Compound; Theory; Valence band offset ΔE_v (positive if lower in the substrate) [eV]; Conduction band offset ΔE_c (positive if lower in the substrate) [eV]
film of rhombohedral ScAlCO(01-12) on hexagonal zinc oxide (10-10); r²SCAN+rVV10 with HSE06 band edges; 2.60; 1.25
Pnma YScO3(100) on P31c Si3N4(10-10), fit 2; r²SCAN+rVV10 with HSE06 band edges; -1.79; -1.63
Fdd2 PtF4(100) on P-3m1 SnS2(0001); r²SCAN+rVV10 with HSE06 band edges; -1.90; -0.884
film of cubic ruthenium disulfide (100) on cubic germanium(100); r²SCAN+rVV10 with HSE06 band edges; -1.21; -0.136